DFT results

At the r2SCAN level, cubic TiS2 (Fd-3m, no. 227) (strained +4.5% in shear between [110] and [001]) (remark: without LO-TO splitting) shows a highest optical phonon frequency at Γ of 387 cm^-1.